Computed values

compound; space group; case; functional; remark; result
rock-salt USb(001) surface; -; 12.2 Å thick layer; DFT-PBEsol; -; surface energy 0.75 J/m²
Pb3SnTe3S; Cm; -; PET-MAD-S 1.6 (machine-learned potential); -; "shear sound speed (polycrystalline) 1.238 km/s; Debye characteristic temperature from elastic data 128.7 K"
ScAlGe; -; (100)-oriented film, ~8 Å thick, indexed on the ordered crystal's axes, outermost Al replaced by In; DFT-PBEsol; -; work function φ 3.30 eV
Pt2Pd9Cu; P4/mmm; neutral N interstitial, 48-atom cell; DFT-PBEsol; -; DOS within ~0.4 eV of EF 1.406 states/eV per atom
ScMn6Ge6; #191; arsenic-on-germanium substitution (As_{Ge}) (site 3 of 3), on 1 of 18 sublattice sites; DFT-PBEsol; -; substitutional energy -0.21 eV
Cd3S2Te(010) surface; #44; 6.4 Å thick layer; DFT-HSE06; -; surface energy 0.41 J/m²
Zr4AuGa; #124; neutral gold-on-zirconium antisite (Au_{Zr}), 24-atom cell, μi = μi(pure element); DFT-HSE06; doubtful: it includes the strain energy of another functional's geometry; energy of formation -0.03 eV
rorisite (CaFCl); P4/nmm; Se substituting for Cl, under +1.2% of biaxial strain in the (001) plane, 1 in 8; DFT-PBEsol; -; "lattice constant a 3.892 Å; c-axis lattice parameter 6.790 Å; ⟨d⟩ from the doped site to its 13 NNs 3.141 Å; lattice volume change on a per-atom basis 1.992 %"
Mg4ScSe5; I4/mmm; (100) surface, 7.7 Å film; DFT-r2SCAN; -; "average nearest-neighbor distance ⟨dNN⟩ 2.606 Å; separation of the film's two opposite outermost atomic planes 6.162 Å; smallest interatomic separation 2.560 Å"
Ta2Se; #129; 2D sheet, 2 ML; DFT (LDA); -; DOS within ~0.2 eV of EF 0.685 states/eV per atom
LaAl3S6; R3; -; PET-MAD-S 1.6 (machine-learned potential); -; bulk elastic modulus 78 GPa
Hf2Sn(001) surface; #139; 4.8 Å thick layer; DFT-r2SCAN; -; "average nearest-neighbor distance ⟨dNN⟩ 2.857 Å; separation of the film's two opposite outermost atomic planes 2.813 Å; smallest interatomic separation 2.813 Å"